Calculated properties

compound & case & theory & remark & result \\
\hline
SnS$_{2}$-supported SnSSe layer (S-Sn-Se upward) in AbC BaC registry & bottom-up stacking notation, uppercase anions, strained into a commensurate 1×1 cell & r²SCAN+rVV10 & not checked against measurements & relative stacking energy (AbC AcB set to zero) -3.09 meV per unit cell; interlayer distance between facing atomic planes 3.027 Å; electrostatic potential offset between vacuum plateaus (top minus bottom) 289.6 mV; rigid-layer shear mode frequency 18.7 cm⁻¹; interlayer breathing frequency ω$_{LB}$ in the rigid-layer model 30.6 cm⁻¹; sheet density of electrons donated by the lower layer to the upper layer 0.53 ×10¹² cm⁻² \\
bilayer of BiTeBr (Br-Bi-Te from the bottom) on BiTeBr (Te-Bi-Br from the bottom) in AbC CbA stacking & stacking order: bottom → top, anions: uppercase & HSE06-D3(BJ) on r²SCAN+rVV10 geometries & not checked against measurements; sensitive to the layer spacing, which this method didn't relax & relative stacking energy (AbC AcB set to zero) 111.62 meV per unit cell \\
antiparallel ZnBr$_{2}$/HfSe$_{2}$ heterobilayer (CdI$_{2}$-type ZnBr$_{2}$ on top) in AbC BaC stacking & bottom-up stacking notation, uppercase anions, strained into a commensurate 1×1 cell & LDA & not checked against measurements & relative stacking energy (AbC AcB set to zero) 13.23 meV per unit cell; interlayer distance between facing atomic planes 3.116 Å; electrostatic potential offset between vacuum plateaus (top minus bottom) 62.9 mV; rigid-layer shear mode frequency 11.1 cm⁻¹; interlayer breathing frequency ω$_{LB}$ in the rigid-layer model 27.9 cm⁻¹ \\
ZrS$_{2}$-supported HfSSe layer (Se-Hf-S upward) in AbC BaC registry & bottom-up stacking notation, uppercase anions, strained into a commensurate 1×1 cell & HSE06-D3(BJ) on r²SCAN+rVV10 geometries & not checked against measurements; sensitive to the layer spacing, which this method didn't relax & relative stacking energy (AbC AcB set to zero) 4.93 meV per unit cell \\
bilayer of PtSSe (Se-Pt-S from the bottom) on PtSSe (S-Pt-Se from the bottom) midway between AbC AcB and AbC BaC stacking & stacking order: bottom → top, anions: uppercase & HSE06-D3(BJ) on r²SCAN+rVV10 geometries & not checked against measurements; sensitive to the layer spacing, which this method didn't relax & relative stacking energy (AbC AcB set to zero) 38.78 meV per unit cell \\
bilayer of SnSSe (S-Sn-Se from the bottom) in AbC BaC stacking & stacking order: bottom → top, anions: uppercase & optB86b-vdW & not checked against measurements; sensitive to the choice of valence shells & relative stacking energy (AbC AcB set to zero) -10.06 meV per unit cell; interlayer distance between facing atomic planes 2.895 Å \\
MgBr$_{2}$ on HfSe$_{2}$ in antiparallel stacking halfway between AbC AcB and AbC BaC & bottom-up stacking notation, uppercase anions, strained into a commensurate 1×1 cell & optB86b-vdW & not checked against measurements; sensitive to the choice of valence shells & relative stacking energy (AbC AcB set to zero) 15.69 meV per unit cell; interlayer distance between facing atomic planes 3.316 Å \\
bilayer of HfSSe (Se-Hf-S from the bottom) on HfSSe (S-Hf-Se from the bottom) in AbC CbA stacking & stacking order: bottom → top, anions: uppercase & LDA & not checked against measurements & relative stacking energy (AbC AcB set to zero) 62.94 meV per unit cell; interlayer distance between facing atomic planes 3.538 Å \\
a bilayer of ZrSSe (Se-Zr-S from the bottom) on ZrS2 in AbC CbA stacking & sites lettered from the bottom, anions in capitals, strained to a common lattice & optB86b-vdW & not checked against measurements; sensitive to the choice of valence shells & relative stacking energy (AbC AcB set to zero) 65.68 meV per unit cell; interlayer distance between facing atomic planes 3.523 Å \\
HfSe$_{2}$-supported SnSSe layer (S-Sn-Se upward) in AbC BaC registry & bottom-up stacking notation, uppercase anions, strained into a commensurate 1×1 cell & HSE06-D3(BJ) on r²SCAN+rVV10 geometries & not checked against measurements; sensitive to the layer spacing, which this method didn't relax & relative stacking energy (AbC AcB set to zero) 10.93 meV per unit cell \\